Cd2SSe (#115) by WC -> volume 26.3 Å³ per atom